monoclinic ordered Hf0.25Zr0.5Ti0.25Se2 (C2/m, no. 12); HSE06+D3; computed bandgap 0.66 eV
Rb2CaMgSb2 (P-4m2); evGW@r2SCAN; computed largest energy gap near the Fermi level 2.111 eV; computed HOMO-LUMO gap 2.111 eV